First-principles data

NH$_2$NH(ad) on an Ir(111) slab preloaded with 3.1 acac ligands per nm², 1.61 nm² cell, acac: acetylacetonate / rev-vdW-DF2 (remark: the layer rearranges into a higher form than its reference, and a lower one may exist; the layer has a lower arrangement that the search missed; the search may have missed a lower arrangement of the layer) / nearest surface Ir distance from adsorbate N: 2.10 Å / d$_{max}$(N-H) within the adsorbate: 1.04 Å / N–N bond distance in the adsorbate: 1.45 Å
bilayer of SnSSe (S-Sn-Se from the bottom) in AbC CbA stacking, stacking sequence read from the bottom up, capital letters denote anions / DFT (LDA) (remark: not checked against measurements) / total energy relative to the AbC AcB stacking: 86.93 meV per unit cell / interlayer gap Δz between the interfacial atomic planes: 3.697 Å / potential step ΔV (upper minus lower vacuum): 600.5 mV
In_Si substitutional defect near the amorphous SiO$_2$–amorphous InGaZnO$_4$ interface, model 2, 0.3 Å into the amorphous SiO2 from interface 1, at a site bonded to 4 O, Fermi level at the VBM of amorphous InGaZnO4, against tetragonal In and Si / DFT-r2SCAN (remark: one site in one model; not checked against measurements) / formation energy for a defect charge of -1: 6.10 eV
amorphous In-Ga-Zn-O (In:Ga:Zn = 5:1:6), O atom (bonded to 2 In and 2 Zn; 3.53 Å from the defect) at an O vacancy (charge +2; the missing O was bonded to 1 In and 2 Zn; nearest metals In at 2.2 Å, Zn at 2.7 Å, Zn at 2.8 Å, Zn at 2.8 Å and Zn at 3.0 Å) / DFT-r2SCAN (remark: not checked against measurements; a learned potential made the glass; includes a lasting rearrangement of the glass; without the cell's charged background, about 0.2 eV higher per unit of positive charge; with the core hole its sign may differ) / O 1s BE shift (initial state only) vs. mean O BE of the defect-free film: 0.35 eV / initial-state ΔBE(O 1s) vs. the same atom without the defect: 0.31 eV
a 4-atom Cu cluster on θ-TaN(0001), with a full layer of NH in the places of the next N, unreacted with the surface / r2SCAN+rVV10 (remark: this method missed its lab check; rests on an intact structure that is metastable against reacting with the surface; the program warned about an electronic state; the slab's magnetism may be an artefact; the flat form may be barely stable, or a saddle; an idealized termination) / total energy difference, heaped or upright configuration minus flat-lying configuration: -1.67 eV
surface reaction SiH$_4$* + Cl* → SiH$_3$* + HCl* on the Si-terminated Mo$_5$Si$_3$(110) surface / r2SCAN+rVV10//rev-vdW-DF2 (remark: not checked against measurements) / surface reaction energy ΔE, each adsorbate in its own cell: 1.32 eV
vacant O site near the interface of orthorhombic-phase HfO$_2$(100) on amorphous Al$_2$O$_3$, d = 4.2 Å from interface 1 into a-Al$_2$O$_3$, local coordination 3 × Al / HISS (remark: one site in one model; not converged with the cell's size; a lower structure may be missing; the same calculation in HSE06 missed its lab check) / disproportionation energy U_eff for 2 D^q → D^(q+1) + D^(q−1), q = +1: -0.18 eV
free-standing (101) slab of tetragonal (P42/nmc) ZrO$_2$ with 6 cation layers, (hkl) relative to a 3.6 Å × 3.6 Å × 5.2 Å cell, 1 × 2 in-plane supercell, adsorbate-free, 2 Al on Zr sites with 1 V_O per 91 Å² cell, dopants one cation layer below the surface / r2SCAN+rVV10 (remark: not checked against measurements; includes a move of the O vacancy to the surface) / solution energy relative to corundum and monoclinic ZrO$_2$: 0.543 eV per Al / vacuum-level step change ΔΔE_vac (doped minus undoped, dopant side minus opposite side): -0.53 eV
Al/V co-substituted ZrO$_2$ (monoclinic, P21/c) with cation fractions of 3.12% and 3.12%, respectively, 0 GPa, Zr$_{30}$AlVO$_{64}$ quasirandom supercell, single configuration / DFT-r2SCAN (remark: not checked against measurements) / pseudocubic lattice parameter, shortest axis: 5.141 Å / intermediate pseudocubic lattice constant: 5.166 Å / longest pseudocubic lattice constant: 5.358 Å
α-quartz SiO2 [P3221], Zr on Si's site next to interstitial Cu, charge +2, spin 1/2, about C1 symmetry, nucleus: O with 2 Si at 1.68 Å and 1 Cu at 1.92 Å, 1.92 Å from the atom with the most spin / DFT-HSE06 / atomic p spin population ρ$_p$ (PAW sphere): 0.035 electrons
clean Rh(111), ordered monolayer of the sulfonic acid C4H10O3S (R-SO3H → RSO3* + ½ H2, R = butyl), grafting density 3.22 molecules/nm², 1 per simulation cell / rev-vdW-DF2 (remark: not checked against measurements) / energy change per molecule on reaction of the gas with the uncoated surface (negative if energy is released): -1.40 eV / energy change per unit area on reaction of the gas with the uncoated surface (negative if energy is released): -4.5 eV/nm² / surface work function prior to functionalisation: 5.46 eV
amorphous In-Ga-Zn-O (In:Ga:Zn = 2:1:3), O atom (bonded to 2 In, 1 Ga and 1 Zn; 3.87 Å from the defect) at an O vacancy holding one H (charge -1; as H on metal; the missing O was bonded to 1 In, 1 Ga and 1 Zn; nearest metals Zn at 1.7 Å, Ga at 1.7 Å, In at 2.3 Å, In at 2.8 Å and Zn at 3.2 Å) / LAK on r2SCAN geometries (remark: such values missed their lab check; a learned potential made the glass; it may ionize in a larger cell; metals trap two of the electrons, and in HSE06 such forms are almost never as stable as charge +1; the sign means little, as η is near 1) / electric quadrupole coupling constant C_Q of the O-17 nucleus: -3.73 MHz